First-principles data

[r2SCAN on r2SCAN+rVV10 geometries] Ru(0001)-p(2×2)-O (θ = 1/4, hcp sites), C atom (bonded to H, 2 C and Pt) of intact adsorbed Pt(MeCp)Me3, 0.99 nm⁻² coverage (remark: partly dissociated, with a bond stretched by over 18%): C Bader charge (ground state) = -0.06 e, Bader charge on core-ionised C, counting the hole's positive charge = -1.09 e, increase in the adsorbate's Bader electron population with the core hole (an overestimate of the charge transfer) = 0.90
[r2SCAN on r2SCAN+rVV10 geometries] bare monoclinic HfO2(-111), C atom (bonded to H and 3 F) of intact adsorbed CHF3, coverage 0.76 per nm²: C Bader charge (ground state) = 1.72 e